Computed values

LaCoSn5 (P4/mmm) was studied in r2SCAN, where its bulk modulus equals 71 GPa. half-Heusler HfPtPb (F-43m) was studied in PBEsol, where its bulk modulus equals 141 GPa. InScAu<sub>2</sub>Si<sub>2</sub> (P-6m2, No. 187) was studied in PBEsol, where its bulk modulus equals 108 GPa. LaPdZn<sub>2</sub>Al (Imm2, No. 44) was studied in r2SCAN, where its bulk modulus equals 85 GPa.